Calculations on a neutral Ge atom on Si's site in clean 2×1 Si(001) with all top-layer sites occupied by antimony (2.36 nm² cell) with r2SCAN+rVV10 (remark: includes a rearrangement of the surface) yield a mean length of the Ge atom's bonds to the host (in the third atomic layer (under a dimer row)) of 2.37 Å.
With r2SCAN+rVV10, we obtain for the reaction Ge (adatom) + Ga (top layer) → Ge (top layer) + Ga (adatom) (incorporation of an adatom) on clean GaN(10-10) (1.32 nm² cell) an average bond length between the Ge adatom and the host atoms of 2.29 Å and an average Ge–substrate bond length for Ge incorporated in the top layer of 2.21 Å.